{"formula": "RbCd4As3 (rubidium cadmium arsenide)", "sg": "R-3m", "case": "+1% biaxial strain in the (0001) plane", "xc": "PBE", "E_strain [meV atom⁻¹]": 1.180, "mean in-plane stress (negative in compression) [GPa]": 0.813}
{"formula": "2H-SnS2", "sg": "P-3m1", "xc": "PBE+D3(BJ)", "atomic volume [Å³ per atom]": 22.4}